Computed values

[DFT (r2SCAN)] CaAg2P4O12 in #125: number of 4d electrons per silver atom in filled states = 9.9, occupied Ag 4d band centre relative to the VBM = -1.37 eV, number of 3p electrons per phosphorus atom in filled states = 1.1, occupied P 3p band centre relative to the VBM = -7.15 eV, number of 2p electrons per oxygen atom in filled states = 5.0, occupied O 2p band centre relative to the VBM = -4.55 eV
[DFT (r2SCAN)] Sr2Pd5Cu2Sb in #127: number of 4d electrons per palladium atom in filled states = 9.5, barycentre of the filled part of the Pd 4d band referenced to the Fermi energy = -2.75 eV, number of 3d electrons per copper atom in filled states = 9.8, barycentre of the filled part of the Cu 3d band referenced to the Fermi energy = -2.67 eV, number of 5s electrons per antimony atom in filled states = 1.7, barycentre of the filled part of the Sb 5s band referenced to the Fermi energy = -9.62 eV
[DFT (r2SCAN)] HfCu4Be in R3m: number of 5d electrons per hafnium atom in filled states = 3.2, barycentre of the filled part of the Hf 5d band referenced to the Fermi energy = -3.16 eV, number of 3d electrons per copper atom in filled states = 9.7, barycentre of the filled part of the Cu 3d band referenced to the Fermi energy = -3.75 eV
[DFT (r2SCAN)] Ca2RuRhGe2 in #115: number of 4d electrons per ruthenium atom in filled states = 7.6, barycentre of the filled part of the Ru 4d band referenced to the Fermi energy = -2.41 eV, number of 4d electrons per rhodium atom in filled states = 8.5, barycentre of the filled part of the Rh 4d band referenced to the Fermi energy = -2.95 eV, number of 4s electrons per germanium atom in filled states = 1.5, barycentre of the filled part of the Ge 4s band referenced to the Fermi energy = -9.19 eV
[r2SCAN+rVV10] Mo2TeSeS2 in #156: number of 4p electrons per selenium atom in filled states = 4.2, barycentre of the filled part of the Se 4p band referenced to the Fermi energy = -3.97 eV, number of 3p electrons per sulfur atom in filled states = 4.3, barycentre of the filled part of the S 3p band referenced to the Fermi energy = -4.47 eV
[DFT (r2SCAN)] K3Li2ZnF8 in #12: number of 3p electrons per potassium atom in filled states = 6.0, occupied K 3p band centre relative to the VBM = -10.46 eV, number of 3d electrons per zinc atom in filled states = 10, occupied Zn 3d band centre relative to the VBM = -2.47 eV, number of 2p electrons per fluorine atom in filled states = 5.7, occupied F 2p band centre relative to the VBM = -2.06 eV
[DFT (r2SCAN)] HfRhAu in P4/nmm: number of 5d electrons per hafnium atom in filled states = 2.9, barycentre of the filled part of the Hf 5d band referenced to the Fermi energy = -2.69 eV, number of 4d electrons per rhodium atom in filled states = 8.4, barycentre of the filled part of the Rh 4d band referenced to the Fermi energy = -2.32 eV, number of 5d electrons per gold atom in filled states = 9.6, barycentre of the filled part of the Au 5d band referenced to the Fermi energy = -4.78 eV
[DFT (r2SCAN)] PaSnN in P4/nmm: number of 5p electrons per tin atom in filled states = 2.5, barycentre of the filled part of the Sn 5p band referenced to the Fermi energy = -2.48 eV, number of 2p electrons per nitrogen atom in filled states = 3.7, barycentre of the filled part of the N 2p band referenced to the Fermi energy = -4.34 eV
[r2SCAN+rVV10] Tl2U2S5 in Cmce: number of 6s electrons per thallium atom in filled states = 1.9, occupied Tl 6s band centre relative to the VBM = -4.60 eV, number of 6p electrons per thallium atom in filled states = 0.9, number of 6d electrons per uranium atom in filled states = 2.4, number of 5f electrons per uranium atom in filled states = 2.8, occupied U 5f band centre relative to the VBM = -0.80 eV
[DFT (r2SCAN)] ZrCoZnIn in #216: number of 5s electrons per indium atom in filled states = 1.2, barycentre of the filled part of the In 5s band referenced to the Fermi energy = -7.21 eV, number of 5p electrons per indium atom in filled states = 2.9, barycentre of the filled part of the In 5p band referenced to the Fermi energy = -3.62 eV
[DFT (r2SCAN)] Zr2MoPt in #123: number of 4d electrons per zirconium atom in filled states = 3.0, barycentre of the filled part of the Zr 4d band referenced to the Fermi energy = -2.23 eV, number of 4d electrons per molybdenum atom in filled states = 5.4, barycentre of the filled part of the Mo 4d band referenced to the Fermi energy = -1.51 eV, number of 5d electrons per platinum atom in filled states = 8.9, barycentre of the filled part of the Pt 5d band referenced to the Fermi energy = -3.92 eV
[DFT (r2SCAN)] La3Mg3PtIn2 in #189: number of 5d electrons per lanthanum atom in filled states = 2.3, barycentre of the filled part of the La 5d band referenced to the Fermi energy = -1.51 eV, number of 4f electrons per lanthanum atom in filled states = 0.1, barycentre of the filled part of the La 4f band referenced to the Fermi energy = -1.25 eV, number of 5d electrons per platinum atom in filled states = 9.1, barycentre of the filled part of the Pt 5d band referenced to the Fermi energy = -3.23 eV
[r2SCAN+U] Na2CuMgF6 in #14: number of 3d electrons per copper atom in filled states = 9.1, occupied Cu 3d band centre relative to the VBM = -2.98 eV, number of 2p electrons per fluorine atom in filled states = 5.8, occupied F 2p band centre relative to the VBM = -2.85 eV
[DFT (r2SCAN)] BaCuAlGe2 in I-4m2: number of 5p electrons per barium atom in filled states = 5.9, barycentre of the filled part of the Ba 5p band referenced to the Fermi energy = -13.78 eV, number of 3d electrons per copper atom in filled states = 9.8, barycentre of the filled part of the Cu 3d band referenced to the Fermi energy = -3.25 eV, number of 3p electrons per aluminum atom in filled states = 2.1, barycentre of the filled part of the Al 3p band referenced to the Fermi energy = -4.89 eV
[DFT (r2SCAN)] Sc4AlC2S in P-6m2: number of 3p electrons per sulfur atom in filled states = 4.8, barycentre of the filled part of the S 3p band referenced to the Fermi energy = -3.82 eV
[DFT (r2SCAN)] Y4Ru3Au in #123: number of 4d electrons per yttrium atom in filled states = 2.1, barycentre of the filled part of the Y 4d band referenced to the Fermi energy = -1.97 eV, number of 4d electrons per ruthenium atom in filled states = 7.5, barycentre of the filled part of the Ru 4d band referenced to the Fermi energy = -1.61 eV, number of 5d electrons per gold atom in filled states = 9.6, barycentre of the filled part of the Au 5d band referenced to the Fermi energy = -5.18 eV
[DFT (r2SCAN)] Ca2UO5 (dicalcium uranate) in #14: number of 6d electrons per uranium atom in filled states = 1.7, occupied U 6d band centre relative to the VBM = -3.13 eV, number of 5f electrons per uranium atom in filled states = 2.5, occupied U 5f band centre relative to the VBM = -1.70 eV, number of 2p electrons per oxygen atom in filled states = 4.8, occupied O 2p band centre relative to the VBM = -1.91 eV
[r2SCAN+rVV10] InSnAsSe in P3m1: number of 5s electrons per indium atom in filled states = 1.1, occupied In 5s band centre relative to the VBM = -6.31 eV, number of 5p electrons per indium atom in filled states = 1.6, number of 5s electrons per tin atom in filled states = 1.3, occupied Sn 5s band centre relative to the VBM = -7.98 eV, number of 5p electrons per tin atom in filled states = 2.4
[DFT (r2SCAN)] RaSrHfSnO6 in #216: number of 5d electrons per hafnium atom in filled states = 1.8, occupied Hf 5d band centre relative to the VBM = -2.78 eV, number of 5s electrons per tin atom in filled states = 0.6, occupied Sn 5s band centre relative to the VBM = -6.27 eV, number of 5p electrons per tin atom in filled states = 0.9, occupied Sn 5p band centre relative to the VBM = -3.74 eV
[DFT (r2SCAN)] La2PdAu3 in #25: number of 5d electrons per gold atom in filled states = 9.6, barycentre of the filled part of the Au 5d band referenced to the Fermi energy = -4.78 eV
[DFT (r2SCAN)] KZrS2 in #166: number of 3p electrons per potassium atom in filled states = 6.0, barycentre of the filled part of the K 3p band referenced to the Fermi energy = -15.58 eV, number of 4d electrons per zirconium atom in filled states = 2.8, number of 3p electrons per sulfur atom in filled states = 4.8, barycentre of the filled part of the S 3p band referenced to the Fermi energy = -4.48 eV
[r2SCAN+rVV10] Tl4GeSe4 in #15: number of 4p electrons per selenium atom in filled states = 4.5, occupied Se 4p band centre relative to the VBM = -2.18 eV
[r2SCAN+rVV10] Mg2InBi in #123: number of 5s electrons per indium atom in filled states = 1.7, barycentre of the filled part of the In 5s band referenced to the Fermi energy = -5.19 eV, number of 5p electrons per indium atom in filled states = 2.6, barycentre of the filled part of the In 5p band referenced to the Fermi energy = -3.02 eV, number of 6s electrons per bismuth atom in filled states = 1.9, barycentre of the filled part of the Bi 6s band referenced to the Fermi energy = -11.19 eV
[DFT (r2SCAN)] Ti2FeIrSb2 in #160: number of 3d electrons per titanium atom in filled states = 2.9, barycentre of the filled part of the Ti 3d band referenced to the Fermi energy = -1.73 eV, number of 3d electrons per iron atom in filled states = 6.9, barycentre of the filled part of the Fe 3d band referenced to the Fermi energy = -2.06 eV, number of 5d electrons per iridium atom in filled states = 8.2, barycentre of the filled part of the Ir 5d band referenced to the Fermi energy = -3.13 eV